DFT results

titanium nitride (001)–molybdenum disilicide-type molybdenum disilicide (001) interface by r2SCAN+rVV10 -> contact angle 76 degrees
Na in Im-3m, No. 229 by HSE06+D3 -> bulk modulus 9 GPa; vs observed: bulk modulus = 6.815 GPa (bcc)